DFT results

PBEsol run on SrCaTiMnO6 (Pmmm, no. 47), +0.75% isotropic strain within the (001) plane finished: volume per atom = 11.1 Å^3/atom
SevenNet-l3i5 (machine-learned potential) run on KCuH2O2 (Amm2, no. 38) finished: lowest zone-centre optic mode frequency (negative when imaginary) = -503.2 1/cm